First-principles data

compound & system & method & remark & result \\
\hline
initially adsorbate-free monoclinic ZrO$_{2}$($\bar{1}$11) after uptake of 0.8 HBr per nm² & reaction HBr(g) → HBr(surface, split or whole), A = 1.33 nm² per surface cell & HSE06//r2SCAN+rVV10 & not checked against measurements & coverage-averaged reaction energy, 0 → this coverage -1.87 eV \\
chlorine-modified amorphous HfO$_{2}$ (bare starting surface, 5.0 substitutions/nm², each replacing one O with 2 Cl) & reaction O(surface) + 2 HCl(g) → 2 Cl(surface) + H2O(g), A = 1.20 nm² per surface cell & HSE06//r2SCAN+rVV10 & not checked against measurements; a rebuilt layer, which a real surface needn't reach; one patch of a glass that a learned potential made & coverage-averaged reaction energy, 0 → this coverage -1.15 eV; interval-averaged reaction energy (coverage from 2.5/nm² to the current coverage) -0.49 eV \\
initially unpassivated aluminum (110) surface with oxygen adsorbed to an areal density of 2.2 atoms/nm² & reaction H2O(g) → O(surface) + H2(g), A = 0.90 nm² per surface cell & rev-vdW-DF2//r2SCAN+rVV10 & r2SCAN+rVV10 missed its lab check & coverage-averaged reaction energy, 0 → this coverage -1.75 eV \\
Si0.5Ge0.5(100)-(2×1), with one H on each dimer atom, after adsorbing 2.4 HF per nm² & reaction HF(g) → HF(surface, split or whole), 1.23 nm² cell & r2SCAN+rVV10 & this method missed its lab check on metals; a rebuilt layer, which a real surface needn't reach; one random arrangement of the alloy & coverage-averaged reaction energy, 0 → this coverage -1.43 eV; interval-averaged reaction energy (coverage from 1.6/nm² to the current coverage) -1.59 eV \\
GaAs(110) slab, initially bare, with Cl surface coverage of 8.9 atoms per square nanometre & reaction 1/2 Cl2(g) → Cl(surface), A = 1.35 nm² per surface cell & r2SCAN+rVV10 & this method missed its lab check on metals; a rebuilt layer, which a real surface needn't reach & coverage-averaged reaction energy, 0 → this coverage -1.79 eV; interval-averaged reaction energy (coverage from 5.9/nm² to the current coverage) -1.34 eV \\
initially unpassivated iridium (100) surface with hydrogen adsorbed to an areal density of 0.9 atoms/nm² & reaction H(g) → H(surface), A = 1.18 nm² per surface cell & RPBE//r2SCAN+rVV10 & r2SCAN+rVV10 missed its lab check & coverage-averaged reaction energy, 0 → this coverage -2.79 eV \\
hydroxylated rutile SnO2(110), with 4.7 terminal OH and 4.7 bridging OH per nm², after adsorbing 3.1 HCl per nm² & reaction HCl(g) → HCl(surface, split or whole), A = 1.29 nm² per surface cell & HSE06//r2SCAN+rVV10 & not checked against measurements; sensitive to the slab's thickness & coverage-averaged reaction energy, 0 → this coverage -0.92 eV; interval-averaged reaction energy (coverage from 1.6/nm² to the current coverage) -0.84 eV \\
initially bare wurtzite ZnO(10-10), after replacing 3.0 O per nm² by 2 Cl each & reaction O(surface) + Cl2(g) → 2 Cl(surface) + 1/2 O2(g), 1.34 nm² cell & r2SCAN+rVV10 & not checked against measurements; a rebuilt layer, which a real surface needn't reach & coverage-averaged reaction energy, 0 → this coverage -2.02 eV \\
Si(100)-(2×1) with mixed OH/H termination (one OH and one H on every dimer, all OH on a common side of the row) in which 2.5 OH/nm² have been swapped for Cl & reaction OH(surface) + 1/2 Cl2(g) → Cl(surface) + 1/2 O2(g) + 1/2 H2(g), A = 1.18 nm² per surface cell & RPBE//r2SCAN+rVV10 & r2SCAN+rVV10 missed its lab check on metals & coverage-averaged reaction energy, 0 → this coverage 1.27 eV \\
partially I-substituted Ge(111):H (one H per top Ge atom, 0.8 H nm⁻² exchanged for I) & reaction H(surface) + HI(g) → I(surface) + H2(g), A = 1.25 nm² per surface cell & HSE06//r2SCAN+rVV10 & r2SCAN+rVV10 missed its lab check on metals & coverage-averaged reaction energy, 0 → this coverage -0.82 eV \\
initially unpassivated copper (110) surface with oxygen adsorbed to an areal density of 11.2 atoms/nm² & reaction H2O(g) → O(surface) + H2(g), A = 0.72 nm² per surface cell & RPBE//r2SCAN+rVV10 & r2SCAN+rVV10 missed its lab check; a rebuilt layer, which a real surface needn't reach; r2SCAN+rVV10's magnetism here may be an artefact & coverage-averaged reaction energy, 0 → this coverage 1.17 eV \\
RuAl(110) slab, initially bare, with I surface coverage of 1.0 atoms per square nanometre & reaction 1/2 I2(g) → I(surface), A = 1.00 nm² per surface cell & r2SCAN+rVV10 & this method missed its lab check; its electronic state is in doubt; r2SCAN+rVV10's magnetism here may be an artefact & coverage-averaged reaction energy, 0 → this coverage -2.32 eV \\
InP(110) slab, initially bare, with F surface coverage of 8.2 atoms per square nanometre & reaction F(g) → F(surface), A = 1.47 nm² per surface cell & HSE06//r2SCAN+rVV10 & r2SCAN+rVV10 missed its lab check on metals; a rebuilt layer, which a real surface needn't reach & coverage-averaged reaction energy, 0 → this coverage -4.11 eV \\
hydroxyl-terminated anatase-phase TiO$_{2}$(001) carrying 4.7 singly coordinated OH groups per nm², after 3.1 OH groups per nm² were each replaced by one Br & reaction OH(surface) + HBr(g) → Br(surface) + H2O(g), A = 1.28 nm² per surface cell & rev-vdW-DF2//r2SCAN+rVV10 & not checked against measurements & coverage-averaged reaction energy, 0 → this coverage -0.06 eV; interval-averaged reaction energy (coverage from 1.6/nm² to the current coverage) -0.04 eV \\
β-Si$_{3}$N$_{4}$(0001) precovered with 6.0 F/nm² and 6.0 NH/nm², with 4.0 N/nm² each then replaced by 3 F & reaction N(surface) + 3 HF(g) → 3 F(surface) + NH3(g), A = 1.50 nm² per surface cell & HSE06//r2SCAN+rVV10 & not checked against measurements; a rebuilt layer, which a real surface needn't reach & coverage-averaged reaction energy, 0 → this coverage -2.70 eV; interval-averaged reaction energy (coverage from 2.7/nm² to the current coverage) -4.22 eV \\
NiAl(110) slab, initially bare, with O surface coverage of 4.3 atoms per square nanometre & reaction H2O(g) → O(surface) + H2(g), A = 0.92 nm² per surface cell & r2SCAN+rVV10 & this method missed its lab check & coverage-averaged reaction energy, 0 → this coverage -1.18 eV \\